Crystal	Space group	Case	Theory	Substitution energy [eV]
tetragonal dizinc titanate (Zn2TiO4)	No. 95	arsenic on the zinc site (6-fold site), 1 in 8	r2SCAN+D3(BJ)-ATM	3.33
CsCl-type potassium fluoride	-	chlorine on the fluorine site, 1 in 16	SevenNet-0 (machine-learned potential)	1.79